{"compound": "O vacancy with added 2 H near the interface of SiO2 on Si0.75Ge0.25(110) strained to Si", "system": "d_int = 0.3 Å (in a-SiO2, from interface #1)", "method": "r²SCAN", "remark": "one site in one model; one charge is only metastable; the passivant doesn't stay bonded at the defect; the same calculation in HSE06 missed its lab check", "ε(+2/0) − E_VBM, Si0.75Ge0.25 [eV]": -1.53, "ε(+1/0) − E_VBM, Si0.75Ge0.25 [eV]": -3.26}